Simulation summary

formula, case, theory, remark, result
free-standing (2̄01) nanosheet of β-Ga₂O₃ (C2/m) containing 6 layers of cations, "indexed on a 12.2 × 3.0 × 5.8 Å cell, 2×1 cell, with 2 × (O replaced by NH) on each face per 45 Å² cell", r²SCAN on r²SCAN+rVV10 geometries, not checked against measurements, "E_surf (mean of both faces, relative to the crystal and free NH3 and H2O at 0 K) 1.42 J/m2; energy relative to the bulk β (C2/m) phase and free NH3 and H2O at 0 K 331.6 meV per cation; total-energy change per substitution of NH for O on the bare film, with uptake of NH₃ and release of H₂O (negative when energetically favoured) 0.478 eV"
amorphous In-Zn-O with In:Zn = 2:1, "Zn atom (bonded to 4 O at 1.88 to 2.05 Å), sample 1, generated by quenching, no defect introduced", r²SCAN with semicore states, "such values missed their lab check; a learned potential made the glass; the sign means little, as η is near 1", ⁶⁷Zn quadrupole coupling C_Q (eQV_zz/h) 20.8 MHz
reaction Ru(C6H6)(chd)* → Ru(cyclo[CH2CHCHCHCHCH])(C6H6)* + H* on Al-terminated RuAl(100), "chd: 1,3-cyclohexadiene", RPBE//rev-vdW-DF2, this method puts whole depositions too far uphill, "reaction energy E_rxn, non-interacting separate adsorbates -0.47 eV"
CF3 adsorbed on Rh(111) precovered with 4.0 N per nm², 1.01 nm² cell, rev-vdW-DF2, -, minimum bond length from adsorbed-species carbon to surface rhodium 2.05 angstrom; length of the longest F-C bond within the adsorbed species 1.37 angstrom
6L-WSe₂ in the AbA-BcB-AbA-BcB-AbA-BcB configuration, "stacking written from the bottom layer up, anion sites capitalized", optB86b-vdW, not checked against measurements, interlayer distance between the facing atomic planes of layers 1 and 2 from the bottom 3.194 angstrom; interlayer distance between the facing atomic planes of layers 2 and 3 from the bottom 3.194 angstrom; interlayer distance between the facing atomic planes of layers 3 and 4 from the bottom 3.195 angstrom; interlayer distance between the facing atomic planes of layers 4 and 5 from the bottom 3.194 angstrom; interlayer distance between the facing atomic planes of layers 5 and 6 from the bottom 3.196 angstrom
"In-Ga-Zn oxide (amorphous, 4:1:1 metal atomic ratio)", "In atom (bonded to 6 O; 3.33 Å from the defect) at an O vacancy holding one H (charge +1; as H on metal; the missing O was bonded to 1 In and 2 Ga; nearest metals Ga at 1.8 Å, In at 2.3 Å, Ga at 2.7 Å, In at 3.6 Å and In at 3.6 Å)", LAK on r²SCAN geometries, "such values missed their lab check, which had only other elements; a learned potential made the glass; the sign means little, as η is near 1", quadrupole coupling constant C_Q of ¹¹⁵In -120 MHz
bare Mo(110), "reaction MoO2Cl2 → MoO2Cl* + Cl* (dissociative adsorption), 1.12 nm² cell", r²SCAN+rVV10, this method missed its lab check on barriers; a lower path may exist; no saddle was found, ΔE‡ (from the start of the path) 0.00 eV
formation of the SeO₂⁺/O⁻ ion pair in electron collisions with free SeO₃ molecules, -, r²SCAN-D4//ωB97X-D3(BJ), not checked against measurements, thermochemical onset at 0 K 12.22 eV
2D Ga₂Se₃ monolayer of the α-In₂Se₃ structure type, "with -2% biaxial strain applied, after relaxing an initially polar structure, 4-fold metal sites below 6-fold metal sites", PBEsol with spin-orbit coupling, not checked against measurements, "E_VBM − E_vac(top) at 0.28 of the way from Γ to M -5.823 eV; EC − E_vac (vacuum above, CBM at k = Γ + 0.96(M − Γ)) -4.834 eV"
gas-phase dissociative ionization e⁻ + BCl3(thf) → BCl3⁺ + THF + 2 e⁻, thf: tetrahydrofuran, r²SCAN-D4//ωB97X-D3(BJ), not checked against measurements, thermochemical onset at 0 K 11.82 eV
a-Si₃N₄ with 4.3 NH₂/nm² and 4.3 NH/nm², "reaction [C4H11O3Si]* + Ru(tmm)(CO)3 → [C4H11O3Si]Ru(tmm)(CO)2* + CO (Ru(tmm)(CO)3 = tricarbonyl(trimethylenemethane)ruthenium) at a full inhibitor layer of butyltrihydroxysilane (bound by Si(nBu)(OH)3 + NH2* → SiC4H11O3* + NH3; 3.4 per nm²), less one molecule per cell,, cell footprint 1.16 nm²", ωB97M-V//r²SCAN+rVV10, not checked against measurements; its edge-sharing tetrahedra may be unusually reactive; one patch of a glass that a learned potential made; the reference layer relaxed to a lower form; the slab has a lower form, saddle-point energy relative to the isolated reactants 0.99 eV; activation energy Ea referenced to the adsorbed state 1.79 eV; adsorbed-product state energy with respect to the isolated reactants 0.59 eV; ΔE_rxn (separated reactants → separated products) 0.61 eV
InAs (F-43m) with Mg on 6.25% of the In sites (1.1×10²¹ cm⁻³), "periodic array of neutral dopants, at the undoped r2SCAN+rVV10 lattice, no spin-orbit coupling", HSE06 on r²SCAN geometries, not checked against measurements, "shift of the valence band maximum on doping, referenced to the host atomic cores 0.064 eV; spectral weight PKm(k) of the valence band edge state 99 %; Mg contribution to the valence band maximum 0.5 %; doping-induced conduction band edge shift (aligned at the host cores) 0.189 eV; band-unfolding weight of the CBM state 97 %; fraction of the conduction band edge state on magnesium 1.1 %"